First-principles data

| compound | symmetry | system | method | remark | result |
|---|---|---|---|---|---|
| (100) ordered Ga$_{0.6}$Al$_{0.4}$As surface | I$\bar{4}$m2 | thickness t = 8.0 Å | r2SCAN | - | surface energy 0.77 J/m2 |
| Ca-Ir compound Ca$_{4}$Ir | I4$_{1}$/amd | - | PET-MAD-S 1.6 (machine-learned potential) | - | elastic constant C44 17.38 GPa; Poisson's ratio (Hill average) 0.259; longitudinal speed of sound in a polycrystal 3.913 km/s; transverse speed of sound in a polycrystal 2.232 km/s; elastic Debye temperature 228.9 K |
| chromium tungsten nitride CrWN$_{2}$ | Cm | vanadium substitutional on Cr, site fraction 1/8 | r2SCAN | doubtful: it includes the strain energy of another functional's geometry | substitution energy -0.75 eV |
| YAlGeO$_{5}$ | Pbam | Bi substitutional on Ge, site fraction 1/4 | BLYP | doubtful | net spin moment of the cell 0.499 μB; largest spin moment on one atom 0.105 μB |
| Mg8YAg4 | C2/m | neutral Mg-on-Ag antisite, 26-atom cell, from the pure elements | OFR2 | doubtful: it includes the strain energy of another functional's geometry | formation energy 0.33 eV |
| titanium aluminum chloride TiAl$_{2}$Cl$_{8}$ | C2/c | neutral Al-on-Ti antisite defect, cell size N$_{atoms}$ = 44 | vdW-DF2 | - | theoretical widest gap near the Fermi level 2.978 eV; theoretical gap between filled and empty levels 0.572 eV |
| MgW2O6 | Pmn21 | Sr substituting for Mg, 1 in 4 | PBEsol | doubtful: this method may have relaxed the cell to another structure than the given one | density of states within about 0.4 eV of the Fermi level 0.288 states/eV per atom |
| W-Mo-Al compound WMo$_{2}$Al$_{8}$ | C2/m | (100) surface, thickness t = 9.0 Å | PBEsol | - | work function 4.15 eV |
| full-Heusler Co$_{2}$FeAl | - | Ge substitutional on Al, site fraction 1/8 | HLE17 | - | net spin moment of the cell 41 μB; largest spin moment on one atom 2.914 μB |
| tin zinc oxide Sn$_{2}$ZnO$_{3}$ | Pmn2$_{1}$ | - | HSE06 | - | formation energy -1.21 eV/atom |
| CaRuCuSi2 | I-4m2 | (100) surface, 11.9 Å film | HSE06 | doubtful: it includes the strain energy of another functional's geometry | surface energy 1.47 J/m2 |
| V-Ir-Zn compound VIr$_{2}$Zn | P4/mmm | (110) surface, thickness t = 5.9 Å | HSEsol | doubtful | density of states within about 0.2 eV of the Fermi level 0.568 states/eV per atom |
| Zr3Pd4Sb4 | P1 | neutral Pd vacancy (site 3 of 4), 33-atom cell, from the pure elements | HSE06 | doubtful: it includes the strain energy of another functional's geometry | formation energy 1.83 eV |
| HfSn7B4N4 | Cm | - | PET-OMat-S (machine-learned potential) | - | shear modulus (Hill average) 21.81 GPa; Young's modulus (Hill average) 54.68 GPa; highest zone-centre vibration of the computed cell 1405 cm⁻¹; Poisson's ratio (Hill average) 0.254; longitudinal speed of sound in a polycrystal 3.147 km/s; transverse speed of sound in a polycrystal 1.808 km/s |
| Sr$_{3}$Bi$_{2}$S$_{4}$Te$_{2}$ | R$\bar{3}$m | neutral Bi-on-Te antisite defect, cell size N$_{atoms}$ = 33 | rVV10 | doubtful: the moment doesn't fit the electron count, so bands are partly filled on this k-mesh | net spin moment of the cell 0.777 μB; largest spin moment on one atom 0.156 μB |
| rhombohedral Al$_{4}$C$_{3}$ | - | Mn substitutional on Al (site 2 of 2), site fraction 1/16 | PBEsol+SOC | - | net spin moment of the cell 3.999 μB; largest spin moment on one atom 3.457 μB; largest orbital moment on one atom, in size 0.002 μB |
| Ni-Sn compound Ni$_{2}$Sn$_{3}$ | - | (0001) film, approximately 11 Å thick | LDA | - | density of states within about 0.2 eV of the Fermi level 0.629 states/eV per atom |
| Mg-Cu compound MgCu$_{5}$ | P6/mmm | neutral Cu vacancy (8-fold site), copper-rich, 36 atoms/cell | r2SCAN | - | formation energy 0.99 eV |
| (110) ordered TiIn$_{0.5}$Al$_{0.5}$ surface | P4/mmm | thickness t = 6.1 Å | WC | doubtful: it includes the strain energy of another functional's geometry | surface energy 1.64 J/m2 |
| ordered Ba$_{0.25}$Sr$_{0.25}$Ca$_{0.5}$Te$_{2}$ | P422 | - | HSE06 | - | theoretical band gap 0.85 eV |
| RhCoAl2 | Fm-3m | - | SevenNet-l3i5 (machine-learned potential) | - | volume 12.7 Å³/atom |
| Sb$_{12}$Se$_{2}$Te$_{21}$ | P1 | pair in the close arrangement | rVV10 | doubtful: the cell's symmetry or starting geometry may have kept it from a lower structure | interaction energy of the pair (negative for attraction) -0.400 eV |
| lanthanum platinum germanide LaPtGe$_{2}$ | Cmcm | (001) surface, thickness t = 8.8 Å | r2SCAN+SOC | - | theoretical band gap 0.00 eV |
| Zr-Ir-Pd-Al compound Zr$_{3}$Ir$_{2}$PdAl$_{3}$ | - | (10-10) film, around 12 Å in thickness, indices relative to the ordered structure's axes, outermost Zr exchanged for Ta | optPBE-vdW | - | density of states within about 0.2 eV of the Fermi level 0.673 states/eV per atom |